Computed values

Within optB88-vdW//r²SCAN+rVV10, an inhibitor layer of acetic acid (bound by AcOH → C2H3O2* + ½ H2) on Pt(111) (clean surface) (1.67 nm² supercell) (remark: r2SCAN+rVV10 missed its lab check on layers' densities and losses) is found to have a reaction energy per added molecule from 4.8 to 6 per nm² of -0.44 eV, a reaction energy per added molecule from 6 to 6.6 per nm² of -0.35 eV, a reaction energy per added molecule from 6.6 to 7.2 per nm² of -0.15 eV and a reaction energy per added molecule from 7.2 to 7.8 per nm² of 1.47 eV.
An ordered monolayer of the carboxylic acid C5H10O2 (R-COOH → RCOO* + ½ H2, R = butyl) on bare Mo(110) was studied in optB88-vdW on rev-vdW-DF2 geometries (remark: not checked against measurements; a small difference, which magnifies errors; at one density or more, a carboxylate has bent over, and binds through its carbon too), where its ΔE_rxn per additional molecule for a coverage change from 3.58 to 4.09 nm⁻² (exothermic if negative) equals -2.4 eV and its ΔE_rxn per additional molecule for a coverage change from 4.09 to 4.77 nm⁻² (exothermic if negative) equals -2.6 eV.
An inhibitor layer of dichlorodimethylsilane (bound by SiMe2Cl2 + H* → SiC2H6Cl* + HCl) on amorphous SiO2 with 4.1 OH per nm² (1.45 nm² cell) was studied in r²SCAN+rVV10 (remark: this method missed its lab check on layers' densities and losses; one patch of a glass that a learned potential made; the slab has a lower form; this layer may not form), where its reaction energy per added molecule from 0 to 0.7 per nm² equals -0.58 eV, its reaction energy per added molecule from 0.7 to 1.4 per nm² equals -0.37 eV, its reaction energy per added molecule from 1.4 to 2.1 per nm² equals -0.26 eV, its reaction energy per added molecule from 2.1 to 2.8 per nm² equals -0.19 eV and its reaction energy per added molecule from 2.8 to 3.4 per nm² equals 0.22 eV.
Within rev-vdW-DF2//r²SCAN+rVV10, an inhibitor layer of bis(dimethylamino)dimethylsilane (bound by SiMe2(NMe2)2 + H* → SiC4H12N* + C2H7N) on a-HfO₂ (6.7 OH/nm²) (1.19 nm² supercell) (remark: r2SCAN+rVV10 missed its lab check on layers' densities and losses; one patch of a glass that a learned potential made; sensitive to the site; the full layer is bonded otherwise than a lone molecule) is found to have a reaction energy per added molecule from 0.8 to 1.7 per nm² of -1.14 eV and a reaction energy per added molecule from 1.7 to 2.5 per nm² of -0.39 eV.